First-principles data

r2SCAN+D3(BJ)-ATM run on orthorhombic InYSe3 (Pnma, orthorhombic) (remark: without LO-TO splitting) finished: highest Γ-point phonon frequency = 220 cm-1
r2SCAN run on Cu3PS4 (Pmn21), -0.8% biaxial strain in the (001) plane finished: ΔE vs. the undeformed cell = 1.194 meV/atom, average in-plane normal stress (+ tensile, − compressive) = -1.411 GPa